Computed values

Within r2SCAN, Ni₄ZnIn in Amm2 (element: H) is found to have a calculated band gap once filled with H of 0.00 eV.
Within r2SCAN, Sm2Pd2Cd in P4/mbm (remark: 4f levels left out) is found to have a calculated band gap once filled with H of 0.00 eV.
tetragonal ordered Ta<sub>0.5</sub>Nb<sub>0.5</sub>Ni<sub>2</sub> in P4/mmm (element: H) was studied in r2SCAN, where its calculated band gap once filled with H equals 0.00 eV.
C15 Laves phase Pd<sub>2</sub>Ba (element: H) was studied in PBE, where its calculated band gap once filled with H equals 0.00 eV.